r²SCAN gives Os₃RuHf₄ (I4/mmm) a density of 16.90 g/cm³, an energy above competing phases of 1 meV/atom, a cohesive energy of 7.81 eV/atom and a states at Fermi level of 0.13 per eV per atom.
r²SCAN gives Al₂CdSe₄ (Fd-3m) a shear modulus of 29 GPa and a Young's modulus of 76 GPa.
HSE gives MnLiO₃ (C2/m) a calculated least direct gap of 2.62 eV and a density of 3.63 g/cm³.
HSE gives PbB₂F₈ (P-3m1) a calculated band gap of 7.54 eV.